the Rh(111) surface step HCOOH(a) → HCOO(a) + H(a) (1.9 MeCp/nm² preadsorbed) (in-plane cell area 1.57 nm²) was studied in harmonic transition-state theory on RPBE//rev-vdW-DF2 (remark: the reactant is unbound in this method, so this means little), where its 200 °C forward rate constant, log10(k/s⁻¹) equals 11.8, its 300 °C forward rate constant, log10(k/s⁻¹) equals 12.0 and its 400 °C forward rate constant, log10(k/s⁻¹) equals 12.2.
Ru(acac)2(CO)2* → Ru(CH3C(O)CHC(CH2)O)(acac)(CO)2* + H* (acac = acetylacetonate) on Ru(0001) with a preadsorbed NH layer of 3.8 per nm² (1.59 nm² cell, acac: acetylacetonate) was studied in harmonic transition-state theory on optB88-vdW//rev-vdW-DF2 (remark: the same calculation in rev-vdW-DF2 missed its lab check on clean surfaces' barriers; may be too fast, as any rise to the separated fragments isn't counted), where its 200 °C forward rate constant, log10(k/s⁻¹) equals 12.5, its 300 °C forward rate constant, log10(k/s⁻¹) equals 12.8 and its 400 °C forward rate constant, log10(k/s⁻¹) equals 12.9.